Simulation summary

skutterudite IrP3 (space group Im-3) | optB88-vdW//rev-vdW-DF2 (remark: not checked against measurements) | ΔHf(298 K) from Ir(s) and P(s, black), harmonic approximation -0.632 eV/atom
AlB2-type VB2 | r2SCAN+rVV10//rev-vdW-DF2 (remark: not checked against measurements) | harmonic formation enthalpy at 298 K -0.790 eV/atom
AlB2-type ScB2 | RPBE//rev-vdW-DF2 (remark: not checked against measurements) | harmonic formation enthalpy at 298 K -0.825 eV/atom
Ta2P (space group Pnnm) | r2SCAN+rVV10//rev-vdW-DF2 (remark: not checked against measurements) | ΔHf(298 K) from Ta(s) and P(s, black), harmonic approximation -0.832 eV/atom
rock-salt ZrC | rev-vdW-DF2 (remark: not checked against measurements) | harmonic formation enthalpy at 298 K -0.986 eV/atom
RuP3 (space group P-1) | rev-vdW-DF2 (remark: not checked against measurements) | ΔHf(298 K) from Ru(s) and P(s, black), harmonic approximation -0.538 eV/atom
RuZn3 (space group I4/mmm) | rev-vdW-DF2 (remark: not checked against measurements) | harmonic formation enthalpy at 298 K -0.125 eV/atom
Hf2P (space group Pnnm) | r2SCAN+rVV10//rev-vdW-DF2 (remark: not checked against measurements) | ΔHf(298 K) from Hf(s) and P(s, black), harmonic approximation -1.120 eV/atom
MgNi2-type Zn2Nb | optB88-vdW//rev-vdW-DF2 (remark: not checked against measurements) | harmonic formation enthalpy at 298 K -0.142 eV/atom
AlHf2 (space group I4/mcm) | RPBE//rev-vdW-DF2 | harmonic formation enthalpy at 298 K -0.269 eV/atom
pyrite-type SiP2 (space group Pa-3) | RPBE//rev-vdW-DF2 (remark: not checked against measurements) | ΔHf(298 K) from Si(s) and P(s, black), harmonic approximation -0.115 eV/atom
Ta3B4 (space group Immm) | RPBE//rev-vdW-DF2 (remark: not checked against measurements) | harmonic formation enthalpy at 298 K -0.773 eV/atom